Calculated properties

Compound; Space group; System; Functional; Remark; Result
HfN; Fm-3m; randomly placed Hf vacancies, 5.8 per 100 lattice sites, or 12% of the Hf sites; r²SCAN on PBEsol geometries; -; "rough share of the projected density of states at the Fermi level (on Hf) 82 %; rough share of the projected density of states at the Fermi level (on N) 18 %"
reaction Mo((CH3)3CN)2(N(CH3)2)2(NH)* → Mo((CH3)3CN)2(HN(CH3)2)(N(CH3)2)N* on Mo/N-terminated β-Mo2N(001); -; -; rev-vdW-DF2; "this method missed its lab check; further bonds break past the saddle"; activation barrier from the adsorbed reactant 0.89 eV
gas-phase dissociative ionization e⁻ + Mo(CO)2(PMe3) → Mo(CO)2 + PMe3⁺ + 2 e⁻; -; -; PBE0-D3(BJ)//ωB97X-D3(BJ); "not checked against measurements; a ground state's spin is unsure"; thermochemical threshold energy at 0 K 10.09 eV
In-Ga-O in the amorphous phase (In:Ga at. ratio 3:1); -; "O atom (neighbours Ga at 1.86 Å (which has 4 O), In at 2.13 Å (5 O), In at 2.21 Å (5 O); 2.43 Å from the defect) at an O vacancy (charge +2; the missing O was bonded to 3 In and 1 Ga; nearest metals In at 2.2 Å, Ga at 2.3 Å, In at 2.3 Å, In at 2.8 Å and Ga at 3.1 Å), broadening = 1 eV, energy calibrated to expt. ZnO peak"; r²SCAN with half a core hole; "such values missed their lab check; a learned potential made the glass"; "onset of the O K-edge absorption (where the cross-section reaches 0.25 Mb) 531.56 eV; centroid of the O K-edge absorption (over 528 to 548 eV) 538.42 eV; peak energy of the O K-edge absorption (1st of 3 peaks) 534.8 eV; peak energy of the O K-edge absorption (2nd of 3 peaks) 537.3 eV; peak energy of the O K-edge absorption (3rd of 3 peaks) 538.6 eV"
AlN(10-10), with one OH on each top Al and one H on each top N; -; "Si atom (in C3H9Si; bonded to 3 C, and to O of the surface) of the adsorbed product of the step O-H* + SiMe3(NMe2) → O-SiMe3* + HNMe2, coverage 1.08 per nm²"; r²SCAN ΔSCF on r²SCAN+rVV10 geometries; "its lab check passed, but had no case like this; the surface is metastable, as it has a lower form; the product may have lower forms"; core-level Si 2p3/2 binding energy (from the vacuum level of the adsorbate-free surface, calibrated to one measured line) 105.47 eV
Ir_Mo in MoSi2(112) (tetragonal, Si-terminated, site depth 3.1 Å); -; -; RPBE on rescaled rev-vdW-DF2 geometries; the same calculation in rev-vdW-DF2 missed its lab check on pure metals; "substitution energy (Ir taken from solid Ir, Mo returned to solid Mo) 0.20 eV; segregation energy (from the like site 5.0 Å deep, negative if this site is favored) -0.23 eV"
clean monoclinic ZrO2(-111) slab; -; F atom (bonded to 2 Zr of the surface) of reacted hexafluorobutadiene (split into C4F4 (on O and Zr) and 2 × F (on Zr)), coverage 0.75 × 10¹⁴ cm⁻²; r²SCAN ΔSCF on r²SCAN+rVV10 geometries; "not checked against measurements; other products may be lower"; "core-level F 1s binding-energy shift (relative to F bonded to C in gaseous C4F6, 1.35 Å from its heavy neighbour) -4.68 eV; initial-state part of the F 1s shift (relative to F bonded to C in gaseous C4F6, 1.35 Å from its heavy neighbour) -2.47 eV; final-state (screening) part of the F 1s shift (relative to F bonded to C in gaseous C4F6, 1.35 Å from its heavy neighbour) -2.21 eV"
short-circuited Pt(111)/wurtzite Al0.67Sc0.33N(0001)/Pt(111) capacitor; -; 8 cation planes thick, ordered alloy with zigzag chains of the rarer cation, fcc Pt strained to fit the film, abrupt single-domain model, with 1/3 H added for each outermost cation at its top interface, polarized toward the top interface, at the interface that the polarization points away from; r²SCAN+rVV10; not checked against measurements; "distance from the film's outermost cations to the electrode's first plane 2.57 Å; buckling of the electrode's first plane 0.39 Å; Bader charge of the nearer half of the electrode 0.66 e/nm²; mean Bader charge of the film's outermost N -1.82 e; greatest height of the film's N beyond its outermost cations 0.50 Å"
an N vacancy near the interface of pseudomorphic Al0.5Ga0.5N on GaN(0001); -; 6.2 Å into the GaN from interface 2, the N face, (000-1), of GaN against Al0.5Ga0.5N, at a site bonded to 4 Ga; r2SCAN; "one site in one model; one charge is only metastable; the same calculation in HSE06 missed its lab check"; "transition level above valence band of GaN (+3/+2) -0.09 eV; transition level above valence band of GaN (+3/+1) -0.11 eV; transition level above valence band of GaN (+2/+1) -0.12 eV; transition level above valence band of GaN (+1/0) 2.45 eV; transition level above valence band of GaN (0/-1) 2.60 eV"
Si32P4O74 supercell representing PSG with Si/P = 8; -; reaction Si-O + HBr → Si-Br + H-O of one molecule with one Si-O bond, at one Si–O–Si linkage of 137°, 1.63 Å breaking bond selected for a low-energy final state, target Si bonded to 4 O, leaving O to 2 Si; r²SCAN+rVV10; "barely checked against measurements; the glass is a bond-switching model; probably about 0.2 eV too low, to judge by coupled cluster on molecules"; "transition-state energy (relative to the free gas and the empty glass) 2.23 eV; activation barrier (from the molecule's lowest state beside the bond) 2.67 eV"
Nb-doped 2H-WSe2 (P63/mmc) with 4.17% of W sites substituted (6.7×10²⁰ cm⁻³); -; bulk layered material, ordered neutral dopants, lattice constants fixed at pristine r2SCAN+rVV10 values, SOC neglected; TASK on r²SCAN+rVV10 geometries; not checked against measurements; "shift of the valence band edge on doping (aligned at the host's cores) 0.078 eV; spectral weight kept by the valence band edge 97 %; share of the valence band edge on Nb 4.3 %; shift of the conduction band edge on doping (aligned at the host's cores) 0.030 eV; spectral weight kept by the conduction band edge 98 %; share of the conduction band edge on Nb 0.7 %"
gaseous WCl5(SH); -; name: pentachloro(sulfanyl)tungsten; ωB97M-V without VV10//ωB97X-D3(BJ); not checked against measurements; mean static electronic polarizability 22.5 Å³
zinc-blende AlAs; F-43m; interstitial H, in its lowest form at each charge; HSE06; not checked against measurements; "change in formation energy at a hydrostatic volume change of -1.5% (charge +1, Fermi level at the valence band top) 76 meV; change in formation energy at a hydrostatic volume change of +1.5% (charge +1, Fermi level at the valence band top) -75 meV; change in formation energy at +2% biaxial strain in the (001) plane in the most favourable orientation (charge +1, Fermi level at the valence band top) 12 meV; change in formation energy at -1% strain under uniaxial stress along [110] in the most favourable orientation (charge +1, Fermi level at the valence band top) 76 meV; change in formation energy at +1% strain under uniaxial stress along [110] in the most favourable orientation (charge +1, Fermi level at the valence band top) -9 meV"
amorphous SiO2 with an OH coverage of 4.1 nm⁻²; -; etch step (*O)3Si(OH) + HF(g) + HF(g) → (*O)3SiF + HF(g) + H2O(g) (HF replacing OH, with a second HF as the proton's relay), reactant-state bonds at one Si centre: r(Si–O) = 1.59/1.61/1.64/1.65 Å, cell area = 1.45 nm²; r²SCAN+rVV10; "one patch of a glass that a learned potential made; one site of one small amorphous model; the surface is metastable, as it has a lower form"; length of the new Si-F bond in the product 1.57 Å
perovskite (SrTiO3)_8 cell with La occupying 1 and Li occupying 1 of the Sr positions; -; lowest arrangement found, stress-free, space group Amm2, pseudocubic axes a ≤ b ≤ c; PBEsol; not checked against measurements; "lattice constant a 3.848 Å; lattice constant b 3.904 Å; lattice constant c 3.904 Å; volume per formula unit 58.65 Å³; mean bond angle at the anions that join octahedra 165.9 degrees; largest deviation of a cell angle from 90° 0.6 degrees"
amorphous mixed oxide of indium, gallium and zinc in the atomic proportions 3:1:1; -; "Zn atom (bonded to 4 O; 3.42 Å from the defect) at interstitial H (charge -1; as a hydroxyl; nearest metals In at 2.7 Å, In at 2.8 Å, In at 2.9 Å, Ga at 2.9 Å and Zn at 3.1 Å)"; r2SCAN; "such values missed their lab check; a learned potential made the glass; it may ionize in a larger cell; metals trap two of the electrons, and in HSE06 such forms are almost never as stable as charge +1; includes a lasting rearrangement of the glass"; "quadrupole coupling C_Q of ⁶⁷Zn 33.8 MHz; field-gradient asymmetry η 0.41"
gas-phase elimination of atomic fluorine from SnHF2⁺ yielding SnHF⁺; -; -; ωB97M-V//ωB97X-D3(BJ); not checked against measurements; dissociation energy at 0 K 3.93 eV
Ge(100)-(2×1), with one OH and one H on each dimer, and every OH on the same side of the row; -; band of the Ge-O stretch of OH bonded to Ge (4 modes per cell), 1.3 nm² cell; r²SCAN+rVV10; -; "mean length of the stretching bonds 1.806 Å; Cartesian force constant between the bond's two atoms (along the bond) 18.7 eV/Å²"
CCCCC* → CCC* + C2* on Mo(321); -; -; optB88-vdW//rev-vdW-DF2; not checked against measurements; reaction energy (each species adsorbed separately) -0.60 eV
short-circuited Cu(111)/wurtzite Al0.75Sc0.25N(0001)/Cu(111) capacitor; -; thickness 8 cation planes, cation-ordered alloy (zigzag chains of the less abundant cation), fcc-Cu strained in plane to the ferroelectric, atomically sharp interfaces, monodomain; HSE06 band edges on the r²SCAN+rVV10 line-up; this method missed its lab check; "electron barrier (interface that the polarization points away from) 2.46 eV; electron barrier (interface that the polarization points toward) 2.53 eV; hole barrier (interface that the polarization points away from) 2.57 eV; hole barrier (interface that the polarization points toward) 2.50 eV"
t-HfO2; -; point defect Gd_Hf; r2SCAN; -; Bader charge of the Gd atom (defect charge -1) 2.21 e
CH2OH(a) → HCHO(a) + H(a) on the Al-terminated (110) face of Al3Ta; -; -; rev-vdW-DF2; not checked against measurements; reaction energy (each species adsorbed separately) 0.01 eV
Rh(111) with 6.0 Cl per nm² on its terrace; -; etch step *RhCl2 + *Cl → RhCl3(g) (the Rh is an adatom, and takes Cl from the terrace), 0.99 nm² cell; rev-vdW-DF2//r²SCAN+rVV10; "not checked against measurements; another form of the site takes a further ligand with no barrier; its electronic state is in doubt; r2SCAN+rVV10's magnetism here may be an artefact"; "reaction energy (to the adsorbed products, before desorption) -0.07 eV; reaction energy (to the adsorbed product in its lowest form found) -0.14 eV"
amorphous Al2O3 with 7.2 OH/nm²; -; "reaction C3H9Si* + H2O → C3H10OSi + H* at a full inhibitor layer of (dimethylamino)trimethylsilane (bound by SiMe3(NMe2) + H* → SiC3H9* + C2H7N; 2.7 per nm²), surface cell area 1.11 nm², p = 10 Pa"; transition-state theory on ωB97M-V//r²SCAN+rVV10; "r2SCAN+rVV10 missed its lab check on layers' densities and losses; a higher saddle may lie on the way; a lower path may exist; one patch of a glass that a learned potential made; the slab has a lower form; with estimated vibrations"; log10 of the rate constant of the reaction from the adsorbed state in s⁻¹ (250 °C) -5.2